Computed values

## threefold-coordinated In atom (two P neighbors, one O neighbor, one dangling bond) near the Al2O3/In-terminated InP(001) interface, 0.4 Å into the InP from interface 2, the lower cation-terminated (001) face of InP against Al2O3, total charge 0, reaction: In-H + H′2 → In-H′ + HH′
r2SCAN + harmonic transition-state theory results
remark: one path at one site in one model; the products have a lower arrangement; only H's modes are counted; no tunnelling; not checked against measurements
hydrogen-to-deuterium isotope effect on the backward reaction rate at 125 °C: 2.4
hydrogen-to-deuterium isotope effect on the backward reaction rate at 400 °C: 2.1

## O vacancy close to the SiO2/Si0.25Ge0.75(001) interface, with unstrained Si0.25Ge0.75, 0.1 Å into the Si0.25Ge0.75 from interface 1, total charge +1, reaction: Si-H-Si → Si-Si + H on a nearby anion
r2SCAN + harmonic transition-state theory results
remark: one path at one site in one model; the products have a lower arrangement; only H's modes are counted; no tunnelling; not checked against measurements
hydrogen-to-deuterium isotope effect on the backward reaction rate at 125 °C: 3.6
hydrogen-to-deuterium isotope effect on the backward reaction rate at 400 °C: 2.2

## an O vacancy near the interface of HfO2 on GaN(0001), 3.0 Å into the amorphous HfO2 from interface 1, the Ga face, (0001), of GaN against HfO2, total charge +1, reaction: H in the O vacancy → the vacancy + H on a nearby anion
r2SCAN + harmonic transition-state theory results
remark: one path at one site in one model; the products have a lower arrangement; only H's modes are counted, with one too many at the saddle; no tunnelling; not checked against measurements
hydrogen-to-deuterium isotope effect on the backward reaction rate at 125 °C: 1.7
hydrogen-to-deuterium isotope effect on the backward reaction rate at 400 °C: 1.3

## host oxygen atom close to the Si4O5N2/Si(001) interface, 0.2 Å into the Si from interface 1, total charge +1, reaction: H in a bond of the channel → H on the interface's O
r2SCAN + harmonic transition-state theory results
remark: one path at one site in one model; an end point may not be fully relaxed; more than one step, with one saddle converged; only H's modes are counted; no tunnelling; not checked against measurements
hydrogen-to-deuterium isotope effect on the backward reaction rate at 125 °C: 3.7
hydrogen-to-deuterium isotope effect on the backward reaction rate at 400 °C: 2.2